Computed values

## C₂H₃N₃OS (P-1)
r²SCAN+rVV10 results
formation energy: -0.23 eV/atom

## Nb₄AuC₂Se (P-6m2)
r2SCAN results
formation energy: -0.62 eV/atom